Simulation summary

Calculations on SnSc2CdO6 (R3) (+0.5% uniaxial strain along [0001]) with r2SCANh yield a calculated E_gap of 4.1 eV.